La₄Ir₈P₇ (P2₁/m, #11); r2SCAN meta-GGA; number of electrons in occupied 3p states per P atom: 3.5; normalized first moment of the occupied P 3p projected density of states about EF: -5.07 eV
SrCuP₂ (Fmm2, #42); r2SCAN meta-GGA; average Bader volume of Sr: 18.4 Å^3; average Bader volume of Cu: 12.4 Å^3; average Bader volume of P: 24.4 Å^3
Fe₂TiSi (P4/mmm, #123); r2SCAN meta-GGA; heat of formation: -0.4 eV per atom
Na₂HfSe₂S (C2/m, #12); r2SCAN meta-GGA; Hf–S nearest-neighbor distance: 2.56 Å; Hf–Se nearest-neighbor distance: 2.68 Å; Na–S nearest-neighbor distance: 2.82 Å; Na–Se nearest-neighbor distance: 2.89 Å
BaLa4S5 (C2/m); r²SCAN+rVV10; plasma frequency: 4.17 eV; rms band velocity at the Fermi level: 6.09 ×10⁵ m/s; interconnect figure of merit ρλ: 17.7 ×10⁻¹⁶ Ω m²; ωp,min: 3.63 eV; max. plasma freq.: 4.56 eV; product of bulk resistivity and mean free path (ρ0λ) along the optimal axis: 15.5 ×10⁻¹⁶ Ω m²
Ti3MnC2As2 (P3m1); r2SCAN meta-GGA; Mn–C nearest-neighbor distance: 2.10 Å; Ti–C nearest-neighbor distance: 2.14 Å; Mn–As nearest-neighbor distance: 2.46 Å; Ti–As nearest-neighbor distance: 2.61 Å
PtZn₂Ga (C2/m, #12); r2SCAN meta-GGA; volume: 16 A^3/atom
Sr10MnRu4O20 (I4/mmm); r²SCAN+U; Mn–O nearest-neighbor distance: 1.94 Å; Ru–O nearest-neighbor distance: 1.94 Å; Sr–O nearest-neighbor distance: 2.42 Å
Ag₃Zn₂Ga₂ (C2/m, #12); r2SCAN meta-GGA; volume: 16 A^3/atom
Eu(HF2)2 (Fddd); r2SCAN meta-GGA; magnetic moment per atom: 1.0 μ_B/atom
GeSbTe (Pnna, #52); r²SCAN+rVV10; elastic constant C11: 53.1 GPa; elastic constant C12: 30.6 GPa; elastic constant C13: 16.3 GPa; elastic constant C22: 54.0 GPa; elastic constant C23: 12.3 GPa; elastic constant C33: 24.2 GPa
WC-type tungsten mononitride; r2SCAN meta-GGA; elastic constant C11: 679 GPa; elastic constant C12: 205 GPa; elastic constant C13: 284 GPa; elastic constant C33: 725 GPa; elastic constant C44: 122 GPa